Compound	Symmetry	System	Method	Remark	Result	experiment
Al2TeSe	No. 160	-	PBE+D3(BJ)	-	softest optical mode frequency at q = 0 (negative if unstable) 21.38 1/cm	-
LuCo4B	No. 191	spin-paired calculation	PBE	doubtful: it includes the strain energy of another functional's geometry	total energy with respect to the ferromagnetically initialised solution 56.46 meV per Co atom	-
HfZrO4	No. 7	-1% equibiaxial strain in (001)	PBEsol	-	a-axis lattice constant 4.997 Å; cell length b 4.976 Å; c 5.268 Å; crystallographic density Dx 8.460 g/cm³; average distance from each atom to its closest neighbor 2.052 Å; smallest first-neighbour distance of oxygen 2.020 Å	-
Ta2O5	No. 139	-	PBE0@PBE	-	theoretical energy band gap 4.13 eV	Ta2O5 (phase not stated): band gap = 3.9 eV
InGaAl2N4	No. 156	uniaxially strained by -0.5% along [1-100]	PBEsol	-	theoretical energy band gap 1.20 eV	-
Pt2NiCu9	No. 123	-	SevenNet-0 (machine-learned potential)	-	atomic volume 12.4 A^3/atom	-
Ga2AlN3	P3m1	+3% uniaxial strain along [11-20], other dimensions held	LDA	-	εs 9.7	-
Sn3Ge2	No. 127	uniaxially strained by +1% along [110]	GFN1-xTB (tight binding)	-	strain-induced change in total energy 0.352 meV atom⁻¹; uniaxial stress (tension positive) 0.954 GPa	-